## monoclinic Ba4Nb3F20 (space group Cc)
r2SCAN meta-GGA results
remark: the magnetic order is undecided
net moment: 0.1 μB/atom

## NaLiCN2 (space group P4/nmm)
r2SCAN+rVV10 results
volume: 12 Å³/atom

## cubic BaTm63 (space group Fm-3m)
DFT (PBEsol) results
remark: 4f moments left out
net moment: 0.0 μB/atom

## tetragonal ScHfP2 (space group I41/amd), H interstitial
r2SCAN+rVV10 results
binding energy of one added H atom: -1.23 eV
volume that one added H atom takes up: 3.4 Å³
change of the cell's net moment with one H atom added: 0.00 μB

## TiTa35InSi17C18 (space group P3m1)
r2SCAN meta-GGA results
energy of formation: -0.6 eV/atom

## orthorhombic NbMo2Te5I (space group Pmmn)
r2SCAN meta-GGA results
bulk modulus: 27 GPa

## InN (space group Pm-3n)
r2SCAN+rVV10 results
net moment: 0.0 μB/atom

## tetragonal AgAlI4 (space group P-42c), Te substituting for I
the study of a defect (r2SCAN+rVV10, against HSE06's band edges) results
defect's formation energy in mid-gap, under the growth that favours it: 0.94 eV

## Bi2HfO4S (space group P4/mmm)
r2SCAN meta-GGA results
energy of formation: -2.0 eV/atom

## Sr2CuNi2V3O12 (space group C2/c), (001) surface, on: cation
r2SCAN+U results
remark: with the H2O split
adsorption energy of H2O on a metal or metalloid ion: -2.66 eV
adsorption energy of CO on a metal or metalloid ion less that of H2O: 1.20 eV

## cubic Sr4Bi6O19 (space group I23)
HSE06 hybrid DFT results
theoretical band gap: 1.5 eV

## tetragonal HfTi4O10 (space group P42/mnm)
r2SCAN meta-GGA results
volume: 11 Å³/atom

## monoclinic Ti5Rh8Ga3 (space group Cm)
r2SCAN meta-GGA results
volume: 14 Å³/atom

## tetragonal LiCa4FePd10O16 (space group I-42m)
r2SCAN meta-GGA results
energy of formation: -1.5 eV/atom

## tetragonal BaMgGe (space group P4/nmm)
r2SCAN meta-GGA results
density: 4.51 g/cm³
cohesive energy: 3.19 eV/atom
states at Fermi level: 0.076 per eV per atom
measured: density = 4.56 g/cm³ (anti-PbFCl type, from cell volume, X-ray)

## monoclinic CuMg2GaW4O16 (space group P2/c)
HSE06 hybrid DFT results
volume: 11 Å³/atom

## rhombohedral CrVO3 (space group R32)
r2SCAN+U results
largest atomic moment: 2.39 μB
magnetisation: 0.00 T
lead of parallel spins over the best other order: -35 meV per magnetic atom

## trigonal GeSi4H2 (space group P3m1), (10-11) face
r2SCAN+D4 results
remark: may be polar
surface energy: 1.2 J/m2

## tetragonal Lu4ScN5 (space group I4/m)
HSE06 hybrid DFT results
theoretical band gap: 0.9 eV

## orthorhombic LaNiGa2 (space group Cmcm), (100) face, spin-restricted
r2SCAN meta-GGA results
surface energy: 1.3 J/m2

## monoclinic Tl2WO6 (space group P2/c)
HSE06 hybrid DFT results
theoretical least direct gap: 2.40 eV

## HfZrO4 (space group C2/m)
r2SCAN meta-GGA results
bulk modulus: 190 GPa

## orthorhombic HoErReB6 (space group Pbam), (010) face
r2SCAN+rVV10 results
surface energy: 2.8 J/m2

## cubic Ni16CrSi7O32 (space group P-43m)
r2SCAN+U results
remark: the magnetic order is undecided
largest atomic moment: 1.70 μB
magnetisation: 0.31 T
lead of parallel spins over the best other order: -15 meV per magnetic atom

## tetragonal Cu2InO4 (space group I41/a)
r2SCAN+U+rVV10 results
net moment: 0.0 μB/atom

## Li3TaO4 (space group Pmn21), (010) surface
r2SCAN meta-GGA results
ionization energy: 6.6 eV

## cubic HfCu4Ag (space group F-43m)
r2SCAN meta-GGA results
density: 10.92 g/cm³
energy above competing phases: -21 meV/atom
cohesive energy: 4.29 eV/atom
states at Fermi level: 0.58 per eV per atom

## rhombohedral Pa2Ta4Al7 (space group R-3m)
r2SCAN meta-GGA results
density: 9.91 g/cm³
energy above competing phases: 26 meV/atom
cohesive energy: 5.67 eV/atom
states at Fermi level: 0.76 per eV per atom

## trigonal SrLa2Al3O9 (space group P-3m1), (10-11) face
r2SCAN meta-GGA results
surface energy: 1.3 J/m2

## chalcopyrite MgSnAs2 (space group I-42d), H interstitial
the study of a defect (r2SCAN+rVV10, against HSE06's band edges) results
defect's formation energy in mid-gap, under the growth that favours it: 1.44 eV

## Mg2CdTe3 (space group Cc)
DD-RSH-CAM with spin-orbit coupling results
theoretical band gap: 3.0 eV

## orthorhombic RaRhCu (space group Imma)
DFT (PBEsol) results
net moment: 0.0 μB/atom